Computed values

When an Al atom (bonded to 4 O at 1.79 to 2.08 Å; 1.9 Å from the defect's centre; 2.9 Å into the amorphous Al2O3 from the electrode's outer plane) at an O vacancy (3.7 Å into the amorphous Al2O3 from the electrode's outer plane) in a stack of Mo(110)/a-Al<sub>2</sub>O<sub>3</sub>/Mo(110) stack with 6.2 extra O atoms per nm² is calculated with PBEsol ΔSCF on r2SCAN geometries (remark: atoms' shifts narrowly missed their lab check; one small model of the interface; the stack has a lower, rebuilt form; a final state screened by an electron from the metal, up to 1 eV under the poorly screened one; the shift's zero is unsure by a few tenths of an eV; the frozen core made Al's shifts 12% off in test molecules), the Al 2p binding energy shift with respect to the average in defect-free amorphous Al<sub>2</sub>O<sub>3</sub> at 3–5.5 Å from the metal is -0.30 eV, the initial-state Al 2p binding-energy shift with respect to the mean peak position 3–5.5 Å from the metal in amorphous Al<sub>2</sub>O<sub>3</sub> without the defect is 0.76 eV and the final-state contribution to the Al 2p core-level shift relative to the average line 3 to 5.5 Å from the metal in defect-free amorphous Al<sub>2</sub>O<sub>3</sub> is -1.06 eV.
When antipolar orthorhombic (Pbca) ZrO2 with N on 3.12% of the anion sites and H on 3.12% of the anion sites (unstrained Zr<sub>32</sub>O<sub>60</sub>N<sub>2</sub>H<sub>2</sub> supercell) is calculated with r2SCAN+rVV10, the ECN(Zr) is 6.8, the average first-shell bond length of Zr is 2.150 Å, the ECN(O) is 3.4, the average first-shell bond length of O is 2.148 Å, the ECN(N) is 4.0 and the average first-shell bond length of N is 2.129 Å.
We ran DFT (PBEsol) on F diffusion in W (bulk) (remark: the same calculation in r2SCAN missed its lab check) and found that its migration barrier of interstitial F is 0.36 eV.
We ran HSE06 hybrid DFT on interstitial H in MgZn7Se8 (space group F-43m) (an ordered alloy) and found that its nearest-neighbour H–Se distance, charge state +1 is 1.48 Å and its nearest-neighbour H–Zn distance, charge state -1 is 1.69 Å.
We ran rev-vdW-DF2 on adsorbed CH<sub>3</sub>CH<sub>2</sub>CH<sub>3</sub> → adsorbed CH<sub>3</sub>CH<sub>2</sub>CH<sub>2</sub> + adsorbed H on θ-CuAl<sub>2</sub>(101) with Al/Cu termination and found that its length of the breaking C-H bond in the transition state is 1.64 Å, its ν‡ (magnitude of the imaginary frequency, fixed slab) is 938 cm-1, its q<sub>Bader</sub>(ads) at the TS is -0.55 e and its zero-point energy correction to the forward activation energy is -0.18 eV.
We ran HSE06 hybrid DFT on substitutional Na on the Al site in α-Al<sub>2</sub>O<sub>3</sub> (charge -1, spin 1/2, about C1 symmetry, nucleus: O with 4 Al at 1.87 to 2.04 Å, 2.18 Å from the atom with the most spin) and found that its ¹⁷O hyperfine coupling (A<sub>xx</sub> + A<sub>yy</sub> + A<sub>zz</sub>)/3 is -52.6 MHz, its ¹⁷O anisotropic HFCC A<sub>aniso</sub> (A∥ = A<sub>iso</sub> + 2A_aniso) is -46.7 MHz, its ¹⁷O quadrupolar coupling constant C<sub>Q</sub> is -4.92 MHz, its asymmetry parameter of the electric-field-gradient (EFG) tensor is 0.75, its spin-up minus spin-down electron count in the atom's Voronoi cell is 0.276 electrons and its N<sub>s</sub>↑ − N<sub>s</sub>↓ in the atom's PAW sphere is 0.008 electrons.
When a defect pair of an O vacancy and substitutional Si on the Hf site in polar orthorhombic HfO<sub>2</sub> (space group Pca2<sub>1</sub>, no. 29) (charge -3, spin 1/2, on the O site with 3 Hf at a mean 2.10 Å, about C1 symmetry, nucleus: Hf with 6 O at 2.03 to 2.23 Å, 3.14 Å from the atom with the most spin) is calculated with DD-PBE0 on HSE06 geometries (remark: the electron may be partly the host's own), the spin-up minus spin-down electron count in the atom's Voronoi cell is 0.233 electrons.
We ran r2SCAN+rVV10 on the etch step (*Si)3Si(OH) + HF(g) + HF(g) → (*Si)2SiF(OH) + *SiH + HF(g) (HF breaking the Si-Si back bond, with a second HF as the proton's relay) on Si(111) surface with each topmost Si atom capped by a single OH (simulation box with 1.15 nm² in-plane area) and found that its change in supercell dipole along the outward surface normal, from the pre-reaction surface to the post-reaction surface free of gaseous products is -0.20 e Å.
We ran r2SCAN meta-GGA on a defect pair of substitutional N on the O site and substitutional N on the O site in monoclinic ZrO<sub>2</sub> (space group P2<sub>1</sub>/c, no. 14) (most favourable atomic arrangement for each defect charge) (remark: the spin is unsure; the supercell may bias an open shell's anisotropy; not checked against measurements) and found that its strain derivative of the defect formation energy, dE_f/dε, for biaxial tension in the (001) plane, q = +2, E<sub>F</sub> at the VBM is -37 meV/% and its slope of defect formation energy vs. tensile strain, uniaxial stress along [100], charge +2, Fermi level at the valence band edge is 7 meV/%.
We ran optB86b-vdW on r2SCAN geometries on vacancy-mediated In diffusion in hexagonal Al1 C1 Ti2 (space group P6<sub>3</sub>/mmc, no. 194) (Al-site substitutional–vacancy pair, vacancy also on the Al site) (remark: the same calculation in r2SCAN missed its lab check) and found that its activation energy for diffusion with a frozen-in vacancy concentration is 0.70 eV.
When gaseous GeOI2 (name: diiodooxogermanium) is calculated with binary-encounter-Bethe (BEB) theory on G0W0 levels//ωB97X-D3(BJ) (remark: not checked against measurements), the total electron-impact ionization cross section at 12 eV is 0.903 Å², the total electron-impact ionization cross section at 15 eV is 3.48 Å², the total electron-impact ionization cross section at 20 eV is 7.16 Å², the total electron-impact ionization cross section at 30 eV is 11.7 Å², the total electron-impact ionization cross section at 50 eV is 14.6 Å² and the total electron-impact ionization cross section at 70 eV is 14.8 Å².
We ran G0W0@ωB97X-D3(BJ)//ωB97X-D3(BJ) on gaseous AlH3(NCMe) (name: (acetonitrile)trihydridoaluminium) (remark: not checked against measurements) and found that its binding energy of occupied level 2 counted down from the HOMO, degenerate levels counted once is 12.5 eV, its binding energy of occupied level 3 counted down from the HOMO, degenerate levels counted once is 14.3 eV, its binding energy of occupied level 4 counted down from the HOMO, degenerate levels counted once is 17.2 eV, its binding energy of occupied level 5 counted down from the HOMO, degenerate levels counted once is 17.5 eV, its binding energy of occupied level 6 counted down from the HOMO, degenerate levels counted once is 19.0 eV and its binding energy of occupied level 7 counted down from the HOMO, degenerate levels counted once is 26.4 eV.